| crystal | symmetry | functional | result |
|---|---|---|---|
| BCCoHf | P4/nmm | DFT (r2SCAN) | average spin moment ms per Co site including the moments it induces 0.10 μ_B |
| Ba3CaO6Sn2 | P-3m1 | r²SCAN shifted to the HSE06 gap | n∞ 2.12; electronic contribution to the dielectric constant 4.50; RI at 589 nm 2.26; optical birefringence (λ → ∞) 0.085; birefringence (λ = 589 nm) 0.189; Abbe value 7.7 |
| Ni3Sc2Si5 | Cmc21 | DFT (r2SCAN) | bare Drude plasma energy 1.98 eV; minimum unscreened ħω_p over polarizations 0.85 eV; ħω of the lowest plasmon 18.55 eV; percentage of solar radiation absorbed by an opaque slab 46 %; T_lum (film thickness 10 nm) 17 %; hyperbolic bandwidth 0.00 eV |
| CmVS3 | Pnma | DFT (r2SCAN) | magnitude of the Cm spin magnetic moment with spin-orbit coupling 6.57 μ_B; V-site μ_spin magnitude (incl. SOC) 1.64 μ_B; net spin moment μS from a spin-orbit calculation 4.83 μB per formula unit |
| Ba2NpRhS6 | C2/m | DFT (r2SCAN) | electron effective mass m* 2.70 mₑ |
| F5OV2 | P1 | r²SCAN+U | electron effective mass m* 13.00 mₑ |
| HI2Pr | R3m | r²SCAN+rVV10 | effective mass of conduction electrons within the a–b plane 1.2 mₑ; me* along c 0.57 mₑ |
| C26H18N8O6 | P-1 | r²SCAN+rVV10 shifted to the HSE06 gap | n (λ = 589 nm, E at 39° to a) 0.69; RI at 589 nm (48° from the c axis) 2.06; RI at 589 nm (43° from the c axis) 2.09 |
| Cu3MnO12Se4 | P-1 | r²SCAN+U | saturation magnetic polarisation Js 0.098 T |
| BMn2Pd6 | Fm-3m | DFT (r2SCAN) | interband contribution to ε2 at 3 eV 11; interband contribution to ε2 at 5 eV 5.3 |
| C8H2I3NO4Pb | P31 | r²SCAN+rVV10 shifted to the HSE06 gap | lowest photon energy with direct absorption coefficient α_dir ≥ 1 μm⁻¹ 3.61 eV; theoretical absorption onset relative to the band gap 0.36 eV; lowest photon energy with direct absorption coefficient α_dir ≥ 10 μm⁻¹ 4.11 eV; absorption coefficient at 589 nm from direct transitions 0.00 per μm; photovoltaic efficiency limit of a 0.5 μm film from direct optical transitions 1.1 % |
| Ta2Te4Ti | C2/m | DFT (r2SCAN) | 3d orbital population per Ti atom (occupied states) 2.9; centroid of the occupied Ti 3d PDOS (EF = 0) -1.58 eV; 5d orbital population per Ta atom (occupied states) 4.1; centroid of the occupied Ta 5d PDOS (EF = 0) -2.46 eV; 5s orbital population per Te atom (occupied states) 1.7; centroid of the occupied Te 5s PDOS (EF = 0) -11.97 eV |
| Bi2MnNa3Se6 | P-1 | r²SCAN+rVV10 | valence band effective density of states Nv at room temperature 3.4e+19 per cm³; ΔE to next VB (same spin) 0.11 eV; energy distance to the opposite-spin VBM 0.07 eV |
| BiCCaLa2 | P4/mmm | r²SCAN+rVV10 | elastic constant C11 134 GPa; elastic constant C12 24.8 GPa; elastic constant C13 32.5 GPa; elastic constant C33 115 GPa; elastic constant C44 42.3 GPa; elastic constant C66 31.8 GPa |
| CoCrMnO4 | P4122 | r²SCAN+U | bulk modulus 183 GPa |
| MoPt3Rh4 | I4/mmm | DFT (r2SCAN) | bare Drude plasma energy 4.94 eV; minimum unscreened ħω_p over polarizations 3.92 eV; −ε1/ε2 at 633 nm 0.70; percentage of solar radiation absorbed by an opaque slab 23 %; T_lum (film thickness 10 nm) 11 %; hyperbolic bandwidth 0.00 eV |